First-principles data

## CrFr2Se2 [Ibam], Li_Cr center, substituted fraction x = 1/6
DFT (PBEsol) results
energy of substitution: -2.4 eV

## TiMo3 [P21/m], (010) surface, 4.4 Å film
vdW-DF2 results
density of electronic states g(E) within roughly 0.2 eV on either side of the Fermi level: 1.485 states/eV per atom

## Pd12VY3 [P4/mmm], Y_Pd^× center (site 2 of 5), 32 atoms per supercell, pure elements as reference
SevenNet-0 (machine-learned potential) results
E_form: -0.1 eV

## LiK2Sb [Cmcm], Va_Li^× center, 32 atoms per supercell, pure elements as reference
PET-OMat-S (machine-learned potential) results
E_form: 1.3 eV

## Sn3Hf2S9Se [Cm]
PET-MAD-S 1.6+D3(BJ) (machine-learned potential) results
lowest ω_opt(Γ) (< 0 if imaginary): 32.04 cm^-1

## Sr2KRbI6 [R3], Se_I center (site 1 of 2), substituted fraction x = 1/18
MACE-MPA-0+D3(BJ) (machine-learned potential) results
energy of substitution: 1.6 eV

## SnZnY2 [P21/m]
r²SCAN+rVV10 results
density of electronic states g(E) within roughly 0.2 eV on either side of the Fermi level: 0.888 states/eV per atom

## Al5P2As3 [C2]
HISS+SOC results
calculated bandgap energy: 2.4 eV